DFT results

[DD-PBE0 on HSE06 geometries] wurtzite GaN [#186], substitutional iron on the gallium site (Fe_Ga), charge 0, spin 5/2, about C3v symmetry, nucleus: Ga with 4 N at 1.95 Å, 3.18 Å from the atom with the most spin, mean of 3 alike: ⁶⁹Ga quadrupole coupling constant = 2.25 MHz, net unpaired spin inside the atomic Voronoi polyhedron = 0.009 electrons
[PBEsol on HSE06 geometries] monoclinic Ga2O3, gallium vacancy (V_Ga), charge 0, spin 1/2, on the Ga site with 4 O at a mean 1.84 Å, about C1 symmetry, nucleus: Ga with 5 O at 1.88 to 2.10 Å, 3.79 Å from the atom with the most spin (remark: this charge is never the stable one): ⁶⁹Ga quadrupole coupling constant = 27.2 MHz, net unpaired spin inside the atomic Voronoi polyhedron = 0.003 electrons
[DD-PBE0 on HSE06 geometries] InGaZnO4 [P2/m], Tc on Ga's site, Ga and Zn ordered in rows, charge +2, spin 1, about Cs symmetry, nucleus: Ga with 4 O at 1.85 to 1.90 Å, 3.26 Å from the atom with the most spin: ⁶⁹Ga quadrupole coupling constant = 9.55 MHz, net unpaired spin inside the atomic Voronoi polyhedron = 0.006 electrons